With DFT-r2SCAN, we obtain for Ti4Ni3 (space group R-3) a states at the Fermi level of 0.79 per eV per atom.